First-principles data

| Compound | Symmetry | System | Functional | Remark | Result |
|---|---|---|---|---|---|
| Cs$_3$OI | #221 | - | N12 | - | volume 40.9 Å³/atom |
| GaSiSb | #164 | on the lattice of GaGeSb | HSE06 hybrid DFT | - | calculated E$_{gap}$ 0.00 eV |
| Hf$_2$TaVS$_4$Se$_4$ | #12 | - | HSE06+D3(BJ) | - | magnetic moment 0.17 μB/atom |
| HfTaW | #74 | - | PET-MAD-S 1.6 (machine-learned potential) | - | volume 19.1 Å³/atom |
| ScTiCo4 | F-43m | - | r2SCAN meta-GGA | - | frequency of the lowest Γ-point optical mode (negative values denote imaginary frequencies) 114.3 1/cm |
| Ca$_4$Bi$_2$O | #139 | - | DFT (PBEsol) | without LO-TO splitting | highest-frequency Γ mode without LO–TO splitting 313 1/cm |
| KSbF6 | R-3 | - | optB88-vdW | - | electron band mass 0.90 m_e |
| Sr$_3$Mg$_2$Cu$_2$As$_4$ | #164 | - | PET-OMat-S (machine-learned potential) | - | volume 23.9 Å³/atom |
| monoclinic Cu$_2$SiS$_3$ | - | -1.5% biaxial strain in the (001) plane | DFT (PBEsol) | doubtful | orientationally averaged electronic relative permittivity ε$_r$,∞ 9.464; n$_{avg}$ (long-wavelength limit, mean over directions) 3.076 |
| Cr$_2$Ta$_2$C$_3$ | #12 | - | r2SCAN meta-GGA | - | near-Fermi-level density of states (DOS, window half-width ≈ 0.2 eV) 0.460 states/eV per atom |
| Ga4AlP5 | R3m | - | DFT (PBEsol) | without LO-TO splitting | highest-frequency Γ mode without LO–TO splitting 450 1/cm |
| Zr6In3C2As | Cm | - | MACE-MPA-0 (machine-learned potential) | - | volume 19.7 Å³/atom |
| D019 WCo3 | P63/mmc | +3% biaxial strain in the (10-10) plane, other dimensions held | optB88-vdW | - | near-Fermi-level density of states (DOS, window half-width ≈ 0.2 eV) 0.810 states/eV per atom; near-E$_F$ spin polarization -9.30 %; highest spin magnetic moment among all atomic sites 0.422 μB |
| KC$_2$O$_2$ | #12 | on the lattice of RbC2O2 | DD-PBE0 | - | calculated minimum direct band gap 6.391 eV |
| TiZn$_2$Si | #123 | +1% biaxial strain in the (001) plane | r2SCAN meta-GGA | - | volume 14.2 Å³/atom |
| Sn$_3$Ge$_2$Se$_{10}$ | #164 | - | HSE06 hybrid DFT | - | calculated E$_{gap}$ 0.00 eV |